Computed values

At the DFT-r2SCAN level, ZnPtZr [Cmcm, #63] shows a states at the Fermi level of 0.53 per eV per atom.